Calculated properties

a-InGaZnO$_{4}$, In atom (with a share of the trapped electrons; neighbours O at 2.11, 2.12, 2.26 and 2.41 Å; nearest metal Ga at 2.64 Å; 4.52 Å from the defect) at interstitial H (charge -1; as a hydroxyl; nearest metals Ga at 2.4 Å, Zn at 2.6 Å, In at 2.8 Å, Ga at 3.1 Å and Zn at 3.3 Å) | DFT-r2SCAN (remark: a learned potential made the glass; metals trap two of the electrons, and in HSE06 such forms are almost never as stable as charge +1; includes a lasting rearrangement of the glass) | increase in s-electron count within the atomic sphere relative to the same atom without the defect 0.09